Simulation summary

- bare Ru(0001), tricarbonyl(1,3-cyclohexadiene)ruthenium adsorbed on a full inhibitor layer of pyridine (bound by pyridine → pyridine*; 2.5 per nm²), 1.57 nm² cell, gas at 10 Pa: transition-state theory on optB88-vdW//r²SCAN+rVV10 (remark: not checked against measurements; it binds more strongly between the inhibitors; with estimated vibrations) lg θ_eq for molecular adsorption at 250 °C, with no reactions considered -7.4
- amorphous SiO2 with 4.1 OH per nm², Mo(CO)6 adsorbed on a full inhibitor layer of HCOOH (bound by HCOOH + OH* → CHO2* + H2O; 4.1 per nm²), 1.45 nm² cell, gas at 10 Pa: transition-state theory on HSE06-D3(BJ)//r²SCAN+rVV10 (remark: not checked against measurements; one patch of a glass that a learned potential made; the slab has a lower form; with estimated vibrations) lg θ_eq for molecular adsorption at 250 °C, with no reactions considered -7.6
- amorphous WO₃ slab with a surface OH density of 4.1 per nm², modeling the native oxide on tungsten, bis(ethylcyclopentadienyl)ruthenium adsorbed on a full inhibitor layer of acetic acid (bound by AcOH + OH* → C2H3O2* + H2O; 3.4 per nm²), less one molecule per cell,, surface cell area 1.46 nm², p = 10 Pa: transition-state theory on r²SCAN+rVV10 (remark: not checked against measurements; its electronic state is in doubt; one patch of a glass that a learned potential made; with estimated vibrations) lg θ_eq for molecular adsorption at 250 °C, with no reactions considered -5.6
- clean (111) facet of Cu, tetrakis(tert-butoxo)hafnium adsorbed on a full inhibitor layer of aniline (bound by aniline → C6H6N* + ½ H2; 5.4 per nm²), surface cell area 1.48 nm², p = 10 Pa: transition-state theory on rev-vdW-DF2//r²SCAN+rVV10 (remark: not checked against measurements; with estimated vibrations) lg θ_eq for molecular adsorption at 250 °C, with no reactions considered -11.7
- bare TiN(100) slab, tricarbonyl(cycloheptatriene)molybdenum adsorbed, surface cell area 1.16 nm², p = 10 Pa: transition-state theory on optB88-vdW//r²SCAN+rVV10 (remark: not checked against measurements; the adsorbed molecule has a nearly broken bond) lg θ_eq for molecular adsorption at 250 °C, with no reactions considered 0.0
- amorphous Al2O3 with 7.2 OH per nm², GaCl3 adsorbed on a full inhibitor layer of (dimethylamino)trimethylsilane (bound by SiMe3(NMe2) + H* → SiC3H9* + C2H7N; 2.7 per nm²), 1.11 nm² cell, gas at 10 Pa: transition-state theory on HSE06-D3(BJ)//r²SCAN+rVV10 (remark: not checked against measurements; one patch of a glass that a learned potential made; the slab has a lower form; with estimated vibrations) lg θ_eq for molecular adsorption at 250 °C, with no reactions considered -0.5
- bare Mo(110), MoCl5 adsorbed on a full inhibitor layer of imidazole (bound by imidazole → C3H3N2* + ½ H2; 5.9 per nm²), 1.54 nm² cell, gas at 10 Pa: transition-state theory on optB88-vdW//r²SCAN+rVV10 (remark: not checked against measurements; each molecule is taken to wait as the bound ion; the adsorbed precursor is ionized, so this holds only at about one per cell; with estimated vibrations) lg θ_eq for molecular adsorption at 400 °C, with no reactions considered 0.0
- W(110), with half a layer of O in threefold hollows (2×1), HfCl4 adsorbed, 1.13 nm² cell, gas at 10 Pa: transition-state theory on optB88-vdW//r²SCAN+rVV10 (remark: not checked against measurements) lg θ_eq for molecular adsorption at 250 °C, with no reactions considered 0.0
- Cu₂O(100) with a bridging OH density of 5.6 nm⁻², as a model of the native oxide on Cu, tetrakis(dimethylamido)zirconium adsorbed, surface cell area 1.43 nm², p = 10 Pa: transition-state theory on r²SCAN+rVV10 (remark: not checked against measurements; includes a rearrangement of the surface) lg θ_eq for molecular adsorption at 250 °C, with no reactions considered -2.8
- NH₂/NH-terminated amorphous Si₃N₄ (4.3 NH₂/nm², 4.3 NH/nm²), SiCl4 adsorbed, surface cell area 1.16 nm², p = 10 Pa: transition-state theory on rev-vdW-DF2//r²SCAN+rVV10 (remark: not checked against measurements; includes a surface proton's move; one patch of a glass that a learned potential made; the slab has a lower form) lg θ_eq for molecular adsorption at 250 °C, with no reactions considered -4.2
- OH-terminated amorphous HfO₂ (6.7 OH nm⁻²), tetrakis(dimethylamido)hafnium adsorbed on a full inhibitor layer of 1,2,4-triazole (bound by triazole + OH* → C2H2N3* + H2O; 4.2 per nm²), less one molecule per cell,, surface cell area 1.19 nm², p = 10 Pa: transition-state theory on ωB97M-V//r²SCAN+rVV10 (remark: not checked against measurements; one patch of a glass that a learned potential made; with estimated vibrations) lg θ_eq for molecular adsorption at 250 °C, with no reactions considered -9.6
- bare C54-TiSi2(001), bis(2,4-dimethylpentadienyl)ruthenium adsorbed, 1.57 nm² cell, gas at 10 Pa: transition-state theory on rev-vdW-DF2//r²SCAN+rVV10 (remark: not checked against measurements; crowded by its periodic images; includes a rearrangement of the surface; the adsorbed molecule has a nearly broken bond; the slab has a lower form) lg θ_eq for molecular adsorption at 250 °C, with no reactions considered 0.0